r2SCAN run on orthorhombic YZr₂ (space group Cmcm) (remark: metallic, and in good metals electrons carry most of the heat) finished: Pugh ratio (K/G) = 2.00, longitudinal wave velocity = 4.48 km/s, shear wave velocity = 2.45 km/s, average acoustic velocity = 2.74 km/s, Debye temperature (Θ_D) = 274 K, minimal lattice thermal conductivity (k_min) = 0.59 W/mK
r2SCAN run on Ni5GaAl2 (space group I4/mmm) finished: DOS at the Fermi level = 0.60 per eV per atom
r2SCAN run on BaIrZnGa2 (space group P4/mmm) finished: average Bader volume of Ba = 28.0 Å3, average Bader volume of Ir = 25.4 Å3, average Bader volume of Zn = 19.1 Å3, average Bader volume of Ga = 20.7 Å3
r2SCAN+rVV10 run on Cs4LaI7 (space group C2/m) finished: V/N = 53 Å^3/atom
r2SCAN+U+rVV10 run on orthorhombic K₃Ti₂Cl₉ (space group Cmc2₁) finished: electron density-of-states effective mass = 6.2 m₀, conduction-band effective DOS at room temperature = 3.9e+20 per cm³, energy difference from the first conduction band to the next with the same spin = 0.08 eV, hole mass = 7.8 m₀, hole density-of-states effective mass = 4.9 m₀, VB effective density of states at room temperature = 2.7e+20 per cm³
r2SCAN run on CsCl-type MgRh (space group Pm-3m) finished: Im ε_inter at ħω = 0.5 eV = 33, Im ε_inter at ħω = 0.75 eV = 20, Im ε_inter at ħω = 1 eV = 11, Im ε_inter at ħω = 1.25 eV = 8.2, Im ε_inter at ħω = 1.5 eV = 8.2, Im ε_inter at ħω = 2 eV = 9.6
r2SCAN run on orthorhombic Y₆ScMg₅ (space group Immm) finished: average Bader volume of Y = 24.2 Å3, average Bader volume of Sc = 43.9 Å3, average Bader volume of Mg = 29.4 Å3
r2SCAN+rVV10 shifted to the HSE06 gap run on ZrHI3 (space group Ima2) finished: calculated optical absorption onset relative to E_g = 0.09 eV, direct absorption edge (α = 10 μm⁻¹) = 2.98 eV, coefficient of direct absorption for 589 nm light = 0.00 per μm, ideal solar cell efficiency η (thickness L = 0.5 μm, direct absorption) = 6.6 %